Computed values

According to DFT (r2SCAN), a neutral O interstitial in Ca2PdCuP2 (space group P-6m2) (24-atom cell, from the pure elements) has a formation energy of -2.81 eV.
At the MACE-MPA-0 (machine-learned potential) level, a neutral yttrium self-interstitial in Y₂CaTe₃ (space group P-3m1) (24-atom cell, from the pure elements) shows a formation energy of 4.15 eV.